Simulation summary

crystal	space group	system	method	ΔH$_{f}$ [eV atom⁻¹]
YCu$_{3}$CrTc$_{3}$O$_{12}$	R-3, #148	-	r2SCAN+U+rVV10	-1.84
Mn$_{2}$Fe$_{5}$GaN$_{8}$	Cm, #8	-	r²SCAN	-0.25
Fe6WO12	R-3	-	r²SCAN	-1.72
BaLaTaO5	P212121	no spin	r²SCAN	-3.40
Mg3NTe2	C2/m	-	r2SCAN+rVV10	-0.68
Bi	I-43d, #220	-	r2SCAN+rVV10	0.16
Cu$_{3}$PS$_{4}$	I-42m, #121	spin polarization neglected	r2SCAN+rVV10	-0.37
MgAl3O	P3m1	-	r²SCAN	-1.07